Simulation summary

Sr2Ba3CaN2Sb2 (Fmmm) by PET-OMat-S (machine-learned potential) → cell volume per atom 30.6 Å3/atom
MoSSe (Pmmn) by r2SCAN+D3(BJ)-ATM → cell volume per atom 19.5 Å3/atom
ordered Hf0.5Ti0.5Si (C2) by SevenNet-0 (machine-learned potential) → cell volume per atom 16.1 Å3/atom
Hf2PS2 (C2/m) by r2SCAN+D3(BJ) → cell volume per atom 20.2 Å3/atom